First-principles data

Q: What does LAK give for neutral Ta_Nb in tetragonal NbTaMgO₆ [P4₂nm] (36-atom cell, from the pure elements) (remark: doubtful: it includes the strain energy of another functional's geometry)?
A: The energy of formation is -0.81 eV.

Task: estimate the MACE-MPA-0 (machine-learned potential) result for orthorhombic RuTiCaBaO₆ [Pmmm].
Answer: enthalpy of formation -2.54 eV/atom